Calculated properties

Calculations on a Ce substitutional on Al in ordered Ga$_{0.25}$Al$_{0.75}$P [P$\bar{4}$3m, #215] (alloy with ordered site occupancies) with HSE06 hybrid DFT (remark: a charge may not be stable; not checked against measurements) yield an upper limit of the stable charge-state range of 1 e and a lowest stable net charge of 0.00 e.

Calculations on a missing oxygen atom near the interface of o-Hf$_{0.5}$Zr$_{0.5}$O$_2$(100) on a-Al$_2$O$_3$ (z = 0.1 Å into a-Al$_2$O$_3$ (z = 0 at interface 2), bonding neighbors: 2 Al, 1 Hf, 1 Zr) with TASK (remark: one site in one model; a lower structure may be missing; the same calculation in HSE06 missed its lab check) yield an effective U for charge state +1 of -0.16 eV.

Calculations on the band of the antisymmetric N-H stretch of weakly hydrogen-bonded NH2 bonded to Si (one mode per cell) at the reacting site after the step N-H* + HfCl4 → N-HfCl3* + HCl on β-Si$_3$N$_4$(10$\bar{1}$0) with surface densities of 4.5 nm⁻² for NH$_2$ and 4.5 nm⁻² for NH (cell area 1.3 nm²) with r2SCAN+rVV10 (remark: the product may have lower forms) yield a bond length averaged over the stretching bonds of 1.017 angstrom, a Cartesian spring constant between the bonded atoms along the internuclear axis of 39.5 eV/Å² and a d$_{HB}$(H···N) of 2.21 angstrom.

With r2SCAN+rVV10, we obtain for the band of the antisymmetric C-H stretch of CH3 bonded to Si (6 modes per cell) at the reacting site before the step O-SiMe3* + AlCl3 → O-AlCl2* + SiMe3Cl (earlier: SiMe3(NMe2) binds at O-H and loses NMe2 as HNMe2) on hydroxylated (101) face of α-cristobalite SiO$_2$ with 4.9 OH nm⁻² present as single silanols (cell area 1.6 nm²) a bond length averaged over the stretching bonds of 1.095 angstrom and a Cartesian spring constant between the bonded atoms along the internuclear axis of 30.0 eV/Å².

With r2SCAN meta-GGA, we obtain for an As substitutional on Si paired with a Si vacancy in β-carborundum (minimum-energy geometry along the jump path) (remark: a rival form or path lies close; not checked against measurements) a defect relaxation volume for q = 0 of -5.6 Å³.

Calculations on an O vacancy with added N near the interface of monoclinic HfO$_2$(001) on amorphous SiO$_2$ (distance from interface 1 into the amorphous SiO$_2$: 0.6 Å) with HISS (remark: one site in one model; the defect moves or rebonds away from this site; includes a wider rearrangement of the stack; the same calculation in HSE06 missed its lab check) yield a +1/-1 transition energy with respect to the valence-band top of monoclinic HfO$_2$ of 3.40 eV.

Calculations on the gas-phase dissociation LaH(NMe2)2 → La(NMe2)2 + H with ωB97M-V//ωB97X-D3(BJ) (remark: not checked against measurements) yield a ΔE$_{diss}$(0 K) of 3.01 eV.

Calculations on Cl–H bond scission in adsorbed HCl on Mo(110) with a Cl precoverage of 8.0 × 10^14 cm⁻² (surface cell area 1.12 nm²) with rev-vdW-DF2 (remark: this method missed its lab check on clean surfaces' barriers; an adsorbed state may be short-lived; the layer rearranges into a higher form than its reference, and a lower one may exist; the saddle is mainly another motion than the bond's breaking) yield an activation energy (E$_a$) relative to the adsorbed reactant state of 0.40 eV.

Calculations on interstitial O near the interface of amorphous Al2O3 on amorphous In3GaZn2O8 (1.5 Å into the amorphous Al2O3 from interface 2, bonded to 2 O at charge +2, bonded to 2 Al + 1 Ga at charge -2) with HSE06 hybrid DFT (remark: one site in one model; its depth differs with its charge) yield a net spin magnetic moment in charge state +1 of 1 Bohr magnetons, a distance from the O atom to its nearest bonded neighbour, O, charge state +1 of 1.301 angstrom, an intrinsic atomic orbital (IAO) partial charge of O in charge state +1 of -0.19 e and a maximum Hirshfeld spin moment on a single atom (O), charge state +1 of 0.50 Bohr magnetons.

Calculations on Zr on Mg's site in MgO [Fm-3m] (net spin 1 μB at charge +1 and 2 μB at charge 0) with HSE06 hybrid DFT (remark: such values missed their lab check) yield a relaxation energy in charge state +1, from the equilibrium geometry of charge state 0 of 1.25 eV, an electron–phonon coupling strength (Huang–Rhys factor) in charge state +1, from the geometry of charge state 0 of 16, an accepting-mode phonon energy ħΩ for charge state +1, along the +1/0 configuration coordinate of 76 meV, an accepting-mode phonon energy ħΩ for charge state 0, along the +1/0 configuration coordinate of 75 meV and a FWHM at 0 K of the luminescence from hole capture by a centre of charge 0 of 0.74 eV.

With r2SCAN+rVV10 with HSE06 band edges, we obtain for a C interstitial defect in ordered AlSb$_{0.5}$As$_{0.5}$ [P$\bar{4}$m2, #115] (chemically ordered alloy, elemental reservoirs (Δμ$_i$ = 0 for all species)) (remark: a lower state may be missing; not checked against measurements) a formation energy for E$_F$ in the middle of the band gap of 3.69 eV and a defect charge state q (E$_F$ at midgap) of 0.00 e.

With r2SCAN meta-GGA, we obtain for one impact of a neutral 75 eV Ar atom on adsorbate-free W(110) (incident perpendicular to a 0 K slab, targeted 0.1 Å from the uppermost W atom, undeflected path passing 0.10 Å from a top W atom and 1.48 Å from one 2.1 Å below the top) (remark: not checked against measurements; a longer run might end differently; one trajectory, not a mean) a reaction energy for initial slab + free projectile → relaxed slab + outgoing species at rest of 4.73 eV.